Computed values

| formula | symmetry | case | method | remark | result |
|---|---|---|---|---|---|
| gaseous Ru(PhEt)(dmbd) | - | name: (2,3-dimethylbutadiene)(ethylbenzene)ruthenium | ωB97M-V without VV10//ωB97X-D3(BJ) | - | net dipole moment 2.43 D |
| α-quartz SiO2 | P3221, no. 154 | C substitutional on O, charge state -1, C1 symmetry | PBEsol at r²SCAN's lattice | - | mean C–Si distance (defect C to 2 Si neighbours) 1.759 Å |
| aqueous Si-Si hydrolysis in SiGe modeled as the SiH2(OH)-Si(SiH3)2GeH3 cluster | - | model with 3 extra explicit waters, reacting directly in pure water without forming an adduct | LC-ωPBE-D3(BJ)/SMD//B3LYP-D4 | this method missed its lab check | Gibbs energy of activation at 25 °C taken as the largest increase from the reactants or any preceding minimum 88.9 kJ/mol; log10 of the pseudo-first-order Eyring rate constant per bond in s⁻¹ at 25 °C in pure water -2.8 |
| reduced-density amorphous InGaZnO4 (ρ = 4.75 g cm⁻³) | - | O atom (bonded to 1 Ga and 3 Zn; to 1 In and 2 Zn without the defect; 3.80 Å from the defect) at interstitial H (charge -1; as a hydroxyl; nearest metals Zn at 2.4 Å, In at 2.7 Å, Ga at 3.0 Å, Zn at 3.4 Å and Zn at 4.0 Å) | r²SCAN | not checked against measurements; a learned potential made the glass; metals trap two of the electrons, and in HSE06 such forms are almost never as stable as charge +1; includes a lasting rearrangement of the glass; without the cell's charged background, about 0.2 eV higher per unit of positive charge; with the core hole its sign may differ | ΔE_B(O 1s, initial state) with respect to the pristine-film O average 0.05 eV; initial-state O 1s core-level shift (CLS) from the same atom's binding energy in the pristine structure 0.99 eV |
| SiO2/Si(110) | - | Si vacancy (charge 0; 1.0 Å into the Si from the interface; nearest its centre are O at 1.4 Å, Si at 2.3 Å and Si at 2.4 Å) in a stack | PBEsol on HSE06 geometries | atoms' shifts narrowly missed their lab check; one small model of the interface; atoms move off their sites | initial-state contribution to the defect-induced O 1s binding-energy shift of an atom 3.8 Å from the defect's center -0.01 eV; initial-state contribution to the defect-induced Si 2p binding-energy shift of an atom 3.9 Å from the defect's center -0.06 eV; initial-state O 1s BE shift due to the defect for the atom with the lower of 2 distinct values 4.0 Å from its center 0.02 eV; defect-induced ΔE_B(O 1s) (initial state, one atom 4.0 Å from the defect center, higher of 2 distinct values there) 0.13 eV; initial-state contribution to the defect-induced Si 2p binding-energy shift of an atom 4.1 Å from the defect's center -0.02 eV |
| Si | - | complex formed by a B substitutional and a Sn substitutional, charge -1, C3v symmetry, local vibrational mode: the 2nd highest of 2 | HSE06 at r²SCAN's lattice | - | vibrational wavenumber in the harmonic approximation using a cell with 64 sites and a single k point 555 cm⁻¹ |
| Al-terminated RuAl(100) slab with one S atom substituted for Al in its uppermost atomic plane | - | - | rev-vdW-DF2 | - | h_S above the clean-surface top atomic plane 0.03 Å; off-site relaxation distance of sulfur 0.03 Å; nearest S–Ru separation 2.36 Å; Bader charge on S -0.52 e; maximum host-atom displacement 0.12 Å |
| an isolated pair of neutral B and Sn atoms | - | lowest electronic state found, head-on collision, by centre-of-mass energy | scalar-relativistic CCSD(T) | not checked against measurements | r_min at 1 eV 1.633 Å; r_min at 3 eV 1.536 Å; r_min at 10 eV 1.348 Å; r_min at 30 eV 1.107 Å; r_min at 100 eV 0.829 Å; r_min at 300 eV 0.613 Å |
| gas-phase reaction W(OiPr)6 → WH(OiPr)5 + Me2CO | - | - | ωB97M-V//PBE0-D3(BJ) | not checked against measurements | ΔH‡_298K for a single step 215.3 kJ/mol; ΔG‡ (298 K, 1 bar), one step 213 kJ/mol; ΔG‡ (500 K, 1 bar), one step 211 kJ/mol; ΔG‡ (700 K, 1 bar), one step 208 kJ/mol |
| I atom transfer from adsorbed AlH(CH3)I to the Al-terminated Al3Ti(110) surface, leaving AlH(CH3)* | - | - | rev-vdW-DF2 | this method puts whole depositions too far uphill | ΔE_rxn (species adsorbed separately) 0.07 eV |
| Cl adatom on the mixed Al/Ni-terminated NiAl(110) surface | - | most favorable site, 1.4 Cl atoms nm⁻² | rev-vdW-DF2 | - | frequency ν of the softest of the three localized Cl modes with the host held fixed 81 cm⁻¹; intermediate frequency among the three frozen-host vibrational modes of the chlorine atom 100 cm⁻¹; Cl vibrational frequency (highest of three modes, frozen lattice) 217 cm⁻¹ |
| gas-phase silylation Mo(CH2CHCH2)Cp(CO)2 + SiH4 → Mo(SiH3)Cp(CO)2 + CH3CHCH2 | - | - | ωB97X-D3(BJ) | - | Mo–C bond distance (reacting bond, first reactant) 2.20 Å; Mayer bond order (MBO) of the reactive Mo–C bond in the first reactant 1.98; net charge on the Mo atom in reactant 1 by Hirshfeld partitioning 0.38 e; internuclear distance of the reacting H–Si bond in the second reactant 1.48 Å; Mayer bond order (MBO) of the reactive H–Si bond in the second reactant 0.96 |
| 2H-WS2 | P63/mmc, no. 194 | complex formed by a missing W atom and a missing W atom, 2H polytype, experimental lattice constants, charge state 0 | r²SCAN | such values missed their lab check, which had only other elements | initial-state S 2p BE shift vs. pristine bulk (one atom, 0.9 Å from defect center) 1.55 eV; initial-state S 2p BE shift vs. pristine bulk (one atom, 1.8 Å from defect center) 0.67 eV; initial-state W 4f BE shift vs. pristine bulk (one atom, 2.5 Å from defect center) 0.48 eV; initial-state S 2p BE shift vs. pristine bulk (one atom, 2.8 Å from defect center) -0.77 eV; initial-state S 2p BE shift vs. pristine bulk (one atom, 3.0 Å from defect center) -0.92 eV; initial-state S 2p BE shift vs. pristine bulk (one atom, 3.3 Å from defect center) -0.41 eV |
| F-terminated bixbyite Y2O3(111) (3.1 F nm⁻²) | - | reaction Y(hfac)2* + F* → Y vacancy + YF(hfac)2(g) at a top Y atom (originally bonded to 3 O and 3 F), in-plane supercell area: 1.94 nm2 | RPBE//r²SCAN+rVV10 | not checked against measurements; a state may be metastable | energy required for desorption of the etch product 2.83 eV |
| non-crystalline In-Zn oxide of metal composition In:Zn = 2:1 | - | O atom (bonded to 2 In and 2 Zn at 1.98 to 2.21 Å), sample 2, generated by quenching, no defect introduced | LAK on r²SCAN geometries | such values missed their lab check; a learned potential made the glass | nuclear quadrupole coupling constant C_Q of ¹⁷O -3.02 MHz |
| the aqueous cleavage of the Y-O bond of Y(OH)F(H2O)-OY(OH)2(H2O) (a cluster model of Y2O3) by HF | - | 3 further explicit waters, etchant at 1 mol/L, a path on which the metal first binds the new group | ωB97M-V/C-PCM//B3LYP-D4 | this method missed its lab check; the change with temperature is unreliable; another path, with a much lower barrier, may be taken instead; the metal has fewer neighbors than in many solids, so may react far more easily than its film; the metal may hold too few waters; ωB97M-V's barriers on metals are below measured ones; forms with a further bridge, which can be much lower, were left out | log10(k_Eyring/s⁻¹) per bond at 80 °C with 1 mol/L etchant 1.9 |
| gas-phase dissociative electron attachment e⁻ + AlH2(OiPr) → AlH2 + OiPr⁻ | - | - | B2GP-PLYP-D3(BJ)//ωB97X-D3(BJ) | not checked against measurements | thermochemical threshold E_th(0 K) 3.27 eV |
| gaseous VCp2 | - | - | r²SCAN-D4//PBE0-D3(BJ) | - | spin-state splitting E_BS-doublet − E_quartet 63.6 kJ/mol |
| perovskite SrTiO3 with 1 Ti replaced by Ga and 1 O by F in a supercell of 8 formula units | - | lowest in energy of the configurations tested, no applied stress, space group Pm | r²SCAN+rVV10 | not checked against measurements; its symmetry isn't settled | Δr_max(O) from the ideal site 0.21 Å; Δr_max(F) from the ideal site 0.20 Å |
| HfN | Fm-3m, no. 225 | Ru substitutional on Hf | PBEsol on r²SCAN geometries | not checked against measurements | dissolution energy of Ru with elemental bulk Ru and Hf as reference states 4.74 eV |
| Co native oxide surface model: wurtzite CoO(0001), 5.7 OH/nm², all bridging | - | reaction Hf(OiPr)4 → Hf(OiPr)3* + OiPr* (Hf(OiPr)4 = tetraisopropoxohafnium), 1.40 nm² periodic slab model | HSE06-D3(BJ)//r²SCAN+rVV10 | r2SCAN+rVV10 missed its lab check on barriers; includes a rearrangement of the surface; the saddle may be that of another motion | activation barrier from the adsorbed state 1.08 eV |
| rutile PtO2 | - | at the r2SCAN equilibrium geometry | r²SCAN + Boltzmann transport with a constant mean free path | this method missed its lab check; it has a gap, or nearly one, in some functional, so may be no metal; the lattice has imaginary phonons at 295 K in one or more functionals | Hall carrier density at 295 K from the absolute value of the average Hall coefficient 0.713 ×10²² cm⁻³; Hall-effect mobility at 295 K per nm of carrier mean free path 2.44 cm²/Vs |
| the aqueous equilibrium [Co(H2O)6]²⁺ + C2O4²⁻ ⇌ [Co(C2O4)(H2O)4] + 2 H2O | - | ligand, in any protonation state: oxalate | PBE0-D3(BJ)/SMD//B3LYP-D4 with 12 explicit outer waters | the same calculation in ωB97M-V/SMD missed its lab check; the method's mean absolute error on like measurements is 2.2 log units | common logarithm of the equilibrium binding constant at 25 °C 9.8 |
| cubic diamond (C) | - | Nb substitutional, charge-state-specific ground-state geometry | HSE06 | - | Fermi level above E_V at which the stable charge state changes between 0 and -1, for a hydrostatic volume change of -1.5% 3.702 eV; Fermi level above E_V at which the stable charge state changes between 0 and -1, for a hydrostatic volume change of +1.5% 3.674 eV; charge transition level ε(0/-1) relative to the VBM at -2% biaxial strain in the (001) plane, most favorable defect orientation 3.790 eV; charge transition level ε(0/-1) relative to the VBM at +2% biaxial strain in the (001) plane, most favorable defect orientation 3.521 eV; Fermi level above E_V at which the stable charge state changes between 0 and -1, for the lowest-energy defect orientation at -1% strain under uniaxial stress along [110] 3.724 eV; Fermi level above E_V at which the stable charge state changes between 0 and -1, for the lowest-energy defect orientation at +1% strain under uniaxial stress along [110] 3.642 eV |